RPBE gives the (001) surface of YPt3Cu6Au3 (Imm2) (remark: on the YPt2Au2 side of (001), C next to Pt, O to Pt and Y) a dissociative adsorption barrier of gas-phase CO2 (RPBE) of 0.66 eV, a dissociation barrier of adsorbed CO2 (RPBE) of 1.13 eV, an ETS for CO2 dissociation in RPBE of 0.66 eV and a RPBE energy of CO2 fragments coadsorbed on neighboring sites of 0.19 eV.

r²SCAN+rVV10 gives the (2-1-12) surface of Cu2Mg8S9 (P-31m) an ionization energy of 5.00 eV.

r²SCAN+rVV10 predicts that the (1 1 6) surface of LiIn2AsSe2 (I-4m2) has a surface energy per unit area of 0.60 J m-2.

DFT-r2SCAN predicts that KNb2Ni8Bi2 (I4/mmm) has a density of 8.54 g/cc, a formation energy ΔEcp relative to the most competing phases of 47 meV per atom, a cohesive energy of the solid of 4.48 eV atom⁻¹ and a density of states at the Fermi energy of 0.45 per eV per atom.

DFT-r2SCAN predicts that fergusonite lanthanum niobate (C2/c) has a net magnetization of 0.00 Bohr magnetons per atom.

r²SCAN+rVV10 predicts that Ca2BeSb2 (I-42d) has a net magnetization of 0.00 Bohr magnetons per atom.

DFT-r2SCAN predicts that YPt6O8 (Pm-3) has a heat of formation of -1.09 eV atom⁻¹.

DFT-r2SCAN gives Ti5Pd2C4 (R-3m) a density of 6.41 g/cc, a formation energy ΔEcp relative to the most competing phases of 38 meV per atom, a cohesive energy of the solid of 6.51 eV atom⁻¹ and a density of states at the Fermi energy of 0.34 per eV per atom.

DFT-HSE06 gives lithium hydroxide (P4/nmm) a computed Eg of 6.11 eV.

DFT-HSE06 gives In2SiF6 (Fm-3m) a computed minimum direct energy gap of 4.58 eV and a computed fundamental gap including spin–orbit effects of 4.56 eV.

DFT-r2SCAN predicts that Sc2FeCo5B2 (P4/mbm) has a V/N of 11.1 Å³/atom.

DFT-r2SCAN gives Mg5Nb4O15 (P-3) a density of 4.69 g/cc, a formation energy ΔEcp relative to the most competing phases of 33 meV per atom and a cohesive energy of the solid of 6.17 eV atom⁻¹.